DFT results

Task: estimate the HSE06 result for the lithium interstitial (Liᵢ) in baddeleyite-type hafnium oxide (spin state with total moment 0 μB for defect charge +1 and 1 μB for defect charge 0) (remark: one charge is never the lowest (negative U); from an extrapolated curve; such barriers missed their lab check, and real ones can be far lower).
Answer: classical capture barrier from the configuration-coordinate curves (electron capture at charge +1) 0.08 eV and Marcus capture barrier (electron capture at charge +1) 0.10 eV